Computed values

At the r²SCAN level, an O atom (bonded to 1 Ga and 2 Zn; 1.76 Å from the defect) at interstitial H (charge +1; as a hydroxyl; nearest metals Ga at 2.4 Å, Ga at 2.5 Å, Zn at 2.9 Å, Zn at 3.1 Å and Ga at 3.2 Å) in a-InGaZnO<sub>4</sub> (low density, 5.24 g/cc) (remark: such values missed their lab check; a learned potential made the glass) shows a ¹⁷O quadrupole coupling C_Q (eQV_zz/h) of 3.29 MHz and an electric field gradient asymmetry parameter of 0.61. At the r2SCAN with semicore states level, an O atom (bonded to 2 In and 1 Ga at 1.90 to 2.15 Å) in amorphous 2:2:1 indium-gallium-zinc oxide (pristine structure from quench run 2) (remark: such values missed their lab check; a learned potential made the glass) shows a ¹⁷O quadrupole coupling C_Q (eQV_zz/h) of 4.70 MHz. At the r²SCAN level, an O atom (bonded to 1 In and 3 Zn; 2.97 Å from the defect) at an O vacancy (charge +2; the missing O was bonded to 1 In and 3 Zn; nearest metals In at 2.3 Å, Zn at 2.4 Å, Zn at 2.5 Å, Zn at 2.7 Å and Zn at 3.3 Å) in amorphous In-Zn-O with In:Zn = 1:2 (remark: such values missed their lab check; a learned potential made the glass; the sign means little, as η is near 1) shows a ¹⁷O quadrupole coupling C_Q (eQV_zz/h) of 1.34 MHz and an electric field gradient asymmetry parameter of 0.93. According to LAK on r2SCAN geometries, an O atom (bonded to 3 Ga; 2.44 Å from the defect) at an O vacancy holding one H (charge -1; as H on metal; the missing O was bonded to 4 Ga; nearest metals Ga at 1.9 Å, Ga at 2.1 Å, Ga at 2.2 Å, Ga at 2.3 Å and Ga at 3.2 Å) in amorphous Ga<sub>2</sub>O<sub>3</sub> (remark: such values missed their lab check; a learned potential made the glass; metals trap two of the electrons, and in HSE06 such forms are almost never as stable as charge +1) has a ¹⁷O quadrupole coupling C_Q (eQV_zz/h) of -3.85 MHz. At the HSE06 on r2SCAN geometries level, an O atom (bonded to 2 In and 1 Ga; 3.47 Å from the defect) at an O vacancy (charge +2; the missing O was bonded to 2 In and 1 Ga; nearest metals In at 2.5 Å, In at 2.6 Å, Ga at 2.9 Å, Ga at 3.1 Å and In at 3.5 Å) in amorphous In-Ga-O with In:Ga = 3:1 (remark: such values missed their lab check; a learned potential made the glass) shows a ¹⁷O quadrupole coupling C_Q (eQV_zz/h) of 5.72 MHz. According to LAK on r2SCAN geometries, an O atom (bonded to 2 In and 1 Ga at 1.83 to 2.18 Å) in amorphous 2:1:1 indium-gallium-zinc oxide (pristine structure from quench run 4) (remark: such values missed their lab check; a learned potential made the glass) has a ¹⁷O quadrupole coupling C_Q (eQV_zz/h) of 3.58 MHz.